Cl-terminated m-HfO2(-111) (9.2 Cl nm⁻²), ligand transfer Cl* + Hacac → acac* + HCl, which hands acac to a top Hf atom (originally bonded to 4 O and 3 Cl), 1.31 nm² cell
functional: RPBE//r²SCAN+rVV10
remark: not checked against measurements; a far lower form of the product probably exists; includes the strain of a crowded layer
ΔE (separated reactants → separated products): 1.16 eV
reaction energy to the adsorbed products, referenced to the separated reactants, excluding desorption: 1.12 eV
desorption energy of the product molecule: 0.04 eV

amorphous Ga-Zn oxide (Ga:Zn = 1:5), O atom (bonded to 2 Ga and 1 Zn; 3.32 Å from the defect) at an O vacancy with one H 2.5 Å away (charge -1; as H on metal; the missing O was bonded to 1 Ga and 3 Zn; the metals nearest to the vacant site are Ga at 1.6 Å, Zn at 1.6 Å, Zn at 1.7 Å, Zn at 2.5 Å and Ga at 3.2 Å)
functional: DFT (r2SCAN)
remark: such values missed their lab check; a learned potential made the glass; metals trap two of the electrons, and in HSE06 such forms are almost never as stable as charge +1
C_Q (e²qQ/h) of ¹⁷O: 4.92 MHz
EFG tensor asymmetry: 0.48

bare Si(001) slab with the (2×1) reconstruction, band of the wag of AsH2 bonded to Si (one mode per cell) at the reacting site after the step AsH3(g) → AsH2* + H* (at the two atoms of one dimer (bare Si and bare Sn)), 2.4 nm² cell
functional: DFT-PBEsol
remark: the product may have lower forms
harmonic wavenumber: 569 cm⁻¹

Bi/Li-substituted BaZrO3 in the perovskite structure (1 Ba-site Bi and 1 Ba-site Li per 8 f.u.), lowest arrangement found, stress-free, space group P4mm, pseudocubic axes a ≤ b ≤ c
functional: r²SCAN+rVV10
remark: not checked against measurements; includes local shifts around the defects
avg. Zr polar shift ∥ a: 0.000 Å
mean Zr polar displacement ⟨u_b⟩: 0.000 Å
mean polar off-centring of zirconium along the c axis: 0.101 Å

(10-10)-cut slab of B4 (wurtzite, P63mc) AlN with 6 cationic layers and vacuum on both sides, 3×2 cell, bare, doped with 1 Y for Al per 92 Å² cell, dopants in the middle layers
functional: r²SCAN+rVV10
remark: not checked against measurements; the k-mesh can miss a band edge
ionization energy of the surface with the higher vacuum level: 5.85 eV
surface ionization potential on the side where the vacuum level lies lower: 5.77 eV
χ (face with higher E_vac): 2.68 eV
electron affinity relative to the lower of the film's two vacuum levels: 2.60 eV
calculated electronic band gap (counting any surface states): 3.17 eV

clean Si-Co-Si trilayer-terminated CoSi2(111), surface Si atom (bonded to 3 Co and 3 Si, and to C of the adsorbate; level with the adsorbate-free surface's top heavy atom) beside reacted AlMeCl2 (split into AlCl2 (on Co) and CH3 (on Si)), coverage 0.91 per nm²
functional: RPBE ΔSCF on r²SCAN+rVV10 geometries
remark: its lab check passed, but had no case like this; other products may be lower
Si 2p3/2 binding energy (referenced to the Fermi level, calibrated to one measured line): 99.05 eV
Si 2p3/2 core-level shift with respect to the substrate line: -0.45 eV

amorphous indium gallium zinc oxide with an atomic ratio of In:Ga:Zn = 1:3:6, O atom (neighbours Ga at 1.91 Å (which has 4 O), Zn at 1.92 Å (3 O), Zn at 2.07 Å (4 O), Zn at 2.39 Å (5 O); 2.42 Å from the defect) at an O vacancy holding one H (charge +1; as H on metal; the missing O was bonded to 1 Ga and 3 Zn; nearest metals Ga at 1.7 Å, Zn at 2.0 Å, Zn at 2.1 Å, Zn at 2.6 Å and Zn at 3.4 Å)
functional: DFT (r2SCAN)
remark: such values missed their lab check; a learned potential made the glass
C_Q (e²qQ/h) of ¹⁷O: 4.37 MHz
EFG tensor asymmetry: 0.64

amorphous gallium-zinc oxide (1:1 Ga:Zn), O atom (bonded to 1 Ga and 3 Zn; 2.90 Å from the defect) at an O vacancy holding one H (charge +1; as H on metal; the missing O was bonded to 1 Ga and 3 Zn; nearest metals Zn at 1.7 Å, Zn at 2.0 Å, Ga at 2.1 Å, Zn at 2.9 Å and Ga at 3.4 Å)
functional: LAK on r²SCAN geometries
remark: such values missed their lab check; a learned potential made the glass
C_Q (e²qQ/h) of ¹⁷O: -3.09 MHz